First-principles data

Compound  Symmetry  System  Theory  Remark  Surface energy γ [J/m²]
K3LaBr6(11-20) surface  No. 148  12.4 Å film  DFT-r2SCAN  -  0.2
PtAuAg2(11-20) surface  No. 166  7.0 Å film  DFT-PBEsol  -  1.5
ZrPd2Cu(100) surface  No. 139  3.9 Å film  EAM (force field)  -  1.9
BaNd2CoO5  Immm  (100) surface, 3.7 Å film  DFT-r2SCAN  -  1.0
BaCuAs(110) surface  No. 109  7.8 Å film  HISS  doubtful: it includes the strain energy of another functional's geometry  0.6
SrMgAg  Pnma  (001) surface, 8.8 Å film  DFT-PBEsol  -  0.7
CaCu2S2(11-20) surface  No. 164  3.8 Å film  MACE-MPA-0 (machine-learned potential)  -  0.4
K2NiF4-type Ca2SiO4  I4/mmm  (100) surface, 7.1 Å film  DFT-PBEsol  -  1.2
MgZr4Cu(101) surface  No. 123  12.1 Å film  DFT-HSE06  doubtful: it includes the strain energy of another functional's geometry  1.8
SrSb2  P21/m  (010) surface, 13.0 Å film  DFT-r2SCAN  -  0.6
Ca2PdH4(100) surface  No. 139  7.0 Å film  DFT-PBEsol  -  1.0
Zr3NbN3(110) surface  No. 63  12.6 Å film  WC  doubtful: it includes the strain energy of another functional's geometry  3.0
Zn2SnSiAs4  I-42m  (100) surface, 14.2 Å film  optB88-vdW  doubtful: it includes the strain energy of another functional's geometry  0.8
YHfSb(100) surface  No. 129  8.5 Å film  DFT-r2SCAN  -  1.4
In2AlBSb4(010) surface  No. 8  8.6 Å film  DFT-r2SCAN  -  0.4
SrGaAlSe4(100) surface  No. 125  11.5 Å film  DFT-r2SCAN  -  0.3
YAuBi2  P4/nmm  (101) surface, 8.3 Å film  DFT-PBEsol  -  0.7
Mg2Sc2Ag3(0001) surface  No. 166  14.2 Å film  r2SCAN+SOC  -  0.8
V2S3  R-3c  (10-11) surface, 7.0 Å film  DFT-r2SCAN  doubtful  0.6
Fe2Co2Al(0001) surface  No. 166  12.4 Å film  DFT-PBEsol  -  2.8
Co3Zn(110) surface  No. 123  5.3 Å film  SOGGA  -  2.6
Ta3Nb2W5  P2/m  (110) surface, 7.1 Å film  DFT-r2SCAN  -  3.4
La3In2Ga2(001) surface  No. 12  7.8 Å film  DFT-HSE06  doubtful: it includes the strain energy of another functional's geometry  0.9
SrMg5P4  P-3m1  (11-20) surface, 4.2 Å film  DFT-HSE06  -  0.8